Simulation summary

| Crystal | Space group | Case | experiment | Theory | Remark | Result |
|---|---|---|---|---|---|---|
| ordered In$_{0.5}$Ga$_{0.5}$As$_{0.5}$Sb$_{0.5}$ | P222$_{1}$ | Te$_{Sb}$ center, 1 of 8 replaced | - | PBEsol | - | theoretical energy separation between the highest filled and lowest empty states 0.000 eV |
| ordered In$_{0.5}$Ga$_{0.5}$N | Pc | As$_{N}$ center (site 3 of 4), 1 of 16 replaced | - | PBEsol | - | theoretical energy separation between the highest filled and lowest empty states 0.024 eV |
| GaCl | C2/m | neutral Ga interstitial, 32-atom cell | - | vdW-DF3-opt2 | - | theoretical energy separation between the highest filled and lowest empty states 0.000 eV |
| AsTe$_{2}$ | C2/m | Br$_{Te}$ center (3-fold site), 1 of 24 replaced | - | r2SCAN | - | theoretical energy separation between the highest filled and lowest empty states 0.000 eV |
| chalcopyrite copper gallium diselenide | I$\bar{4}$2d | - | band gap 1.72 eV (chalcopyrite) | PBEsol | - | theoretical energy separation between the highest filled and lowest empty states 0.096 eV; theoretical widest gap in the density of states around E$_{F}$ 0.290 eV |
| calcium niobium nitride (Ca$_{3}$NbN$_{3}$) | Cmcm | O$_{N}$ center (6-fold site), 1 of 12 replaced | - | DD-r2SCANH | - | theoretical energy separation between the highest filled and lowest empty states 0.000 eV |
| Hf$_{2}$SnSe$_{5}$Te | Cm | Sn$_{Hf}^{0}$ center (next to 5 Se and 1 Te), 27-atom host supercell | - | r2SCAN+rVV10 | - | theoretical energy separation between the highest filled and lowest empty states 0.036 eV |
| BaMgAsH | P4/nmm | neutral H interstitial, 32-atom cell | - | revPBE0 | - | theoretical energy separation between the highest filled and lowest empty states 1.520 eV; M$_{tot}$ per cell 0.999 Bohr magnetons; largest atomic spin magnetic moment 0.218 Bohr magnetons |
| ordered SnS$_{0.5}$SeTe$_{0.5}$ | C2/m | Sb$_{Te}$ center, 1 of 4 replaced | - | PBEsol | - | theoretical energy separation between the highest filled and lowest empty states 0.000 eV |
| ordered In$_{0.5}$Ga$_{0.5}$P$_{0.125}$Sb$_{0.875}$ | Pm | - | - | OFR2 | - | theoretical energy separation between the highest filled and lowest empty states 0.000 eV |
| La$_{3}$SbO$_{3}$ | C2/m | Ge$_{Sb}$ center, Ge doping level: 25% | - | PBEsol | - | theoretical energy separation between the highest filled and lowest empty states 0.000 eV |
| Li$_{2}$PbF$_{6}$ (lithium hexafluoroplumbate) | R3 | V$_{F}^{0}$ center (site 2 of 2), 36-atom host supercell | - | RS-DDH | - | theoretical energy separation between the highest filled and lowest empty states 3.990 eV; M$_{tot}$ per cell 1 Bohr magnetons; largest atomic spin magnetic moment 0.217 Bohr magnetons |
| Nb$_{6}$CS$_{7}$ | Pm | pair in the far arrangement | - | GFN1-xTB (tight binding) | - | theoretical energy separation between the highest filled and lowest empty states 0.000 eV |
| Pb$_{4}$SnSeTe$_{4}$ | R$\bar{3}$m | In$_{Sn}$ center, 1 of 4 replaced | - | optPBE-vdW | - | theoretical energy separation between the highest filled and lowest empty states 0.000 eV |
| zirconium palladium arsenide (ZrPdAs) | P6$_{3}$/mmc | Hf$_{Zr}$ center (site 1 of 2), 1 of 16 replaced | - | PBEsol | - | theoretical energy separation between the highest filled and lowest empty states 0.000 eV |
| Mg$_{2}$Ac$_{4}$Ni$_{2}$O$_{11}$N | P4/mmm | middle pair | - | CAM-B3LYP | doubtful: the cell's symmetry or starting geometry may have kept it from a lower structure | theoretical energy separation between the highest filled and lowest empty states 2.570 eV |
| TaNb3P4 | P1 | Hf substituting for Ta, 1 in 4 | - | HSE06 | - | theoretical energy separation between the highest filled and lowest empty states 0.000 eV |
| Np-Al compound NpAl$_{3}$ | Pm$\bar{3}$m | Zr$_{Np}$ center, 1 of 8 replaced | - | PBEsol | - | theoretical energy separation between the highest filled and lowest empty states 0.000 eV |
| CaBi2ZrO6 | R3 | Sn substituting for Bi (site 2 of 2), 1 in 8 | - | HISS | - | theoretical energy separation between the highest filled and lowest empty states 1.968 eV; M$_{tot}$ per cell 1 Bohr magnetons; largest atomic spin magnetic moment 0.197 Bohr magnetons |
| pseudobrookite magnesium dititanate | - | Cu$_{Mg}$ center, 1 of 6 replaced | - | PBEsol | - | theoretical energy separation between the highest filled and lowest empty states 0.615 eV |
| ordered MgSnP$_{1.5}$As$_{0.5}$ | C2 | Si$_{P}$ center (site 1 of 2), 1 of 12 replaced | - | HISS | - | theoretical energy separation between the highest filled and lowest empty states 0.936 eV; M$_{tot}$ per cell 1 Bohr magnetons; largest atomic spin magnetic moment 0.373 Bohr magnetons |
| Sn$_{2}$BiSbSe$_{5}$ | Cm | Sn$_{Sb}^{0}$ center, 36-atom host supercell | - | r2SCAN | - | theoretical energy separation between the highest filled and lowest empty states 0.000 eV |
| ordered Ba$_{0.5}$Sr$_{0.5}$MgBi$_{2}$ | I4mm | Pb$_{Bi}$ center (site 2 of 3), 1 of 20 replaced | - | HSE06 | doubtful: the moment doesn't fit the electron count, so bands are partly filled on this k-mesh | theoretical energy separation between the highest filled and lowest empty states 0.000 eV; M$_{tot}$ per cell 0.500 Bohr magnetons; largest atomic spin magnetic moment 0.032 Bohr magnetons |
| CuAu-type copper indium sulfide | - | Ru$_{In}$ center, 1 of 8 replaced | - | r2SCAN-L | - | theoretical energy separation between the highest filled and lowest empty states 0.033 eV |